Computed values

r2SCAN predicts that BiLi2Rb4Sb (Amm2, orthorhombic) (uniaxial strain ε = -1.5% along [001]) (remark: without LO-TO splitting) has a highest optical phonon frequency at Γ of 434 cm-1. HSE06 gives Au2MgScSi2 (P-6m2, hexagonal) a calculated energy band gap of 0.00 eV. r2SCAN gives HgInPTe (R3m) (-1.5% biaxial strain in the (10-10) plane) (remark: without LO-TO splitting) a highest optical phonon frequency at Γ of 297 cm-1. PET-MAD-S 1.6 (machine-learned potential) predicts that TiSi3C4 (P-4m2) has a Voigt–Reuss–Hill shear modulus of 114.2 GPa, a VRH Young's modulus of 287.9 GPa, an elastic stiffness c11 of 429.2 GPa, an elastic stiffness c12 of 29.55 GPa, an elastic stiffness c13 of 137.5 GPa and an elastic stiffness c33 of 335.9 GPa. PBEsol gives MnFeIn2 (Fm-3m) a cell volume per atom of 15.9 Å^3/atom. EAM (force field) predicts that Ti3Co2Cu (P4/mmm) (-3% biaxial strain in the (001) plane) has a cell volume per atom of 14.3 Å^3/atom. PBEsol gives GaHfMgZn (Pmmm, orthorhombic) a heat of formation of -0.29 eV per atom. vdW-DF3-opt1 gives B2LaORh2 (I4/mmm, tetragonal) a cell volume per atom of 12.6 Å^3/atom. PET-OMAD-S (machine-learned potential) predicts that Al2As2Sr (P63/mmc, hexagonal) has a bulk modulus B of 56 GPa. HSE06 gives Ba2YTaO6 (I4/m) a frequency of the lowest Γ-point optical mode (negative values denote imaginary frequencies) of 16.67 cm-1. r2SCAN gives AsLaPt (I41md, tetragonal) (+1.5% (110) biaxial strain) a frequency of the lowest Γ-point optical mode (negative values denote imaginary frequencies) of 36.66 cm-1. HSE06 gives F6PbRe (R-3, rhombohedral) (remark: without LO-TO splitting) a highest optical phonon frequency at Γ of 640 cm-1. TASK predicts that Cu2Al2S2TeSe (P1) has a calculated lowest direct band-gap energy E_dir of 2.218 eV. vdW-DF3-opt1 predicts that NiSiTa (F-43m, cubic) (20 GPa) has a density of states within about 0.2 eV of the Fermi energy of 0.693 states/eV per atom and an average Fermi velocity of 4.020 10⁵ m/s. r2SCAN predicts that SSnTe (F-43m, cubic) (remark: without LO-TO splitting) has a highest optical phonon frequency at Γ of 300 cm-1. TASK predicts that AlH6Rb3 (Fm-3m, cubic) has a calculated lowest direct band-gap energy E_dir of 5.463 eV.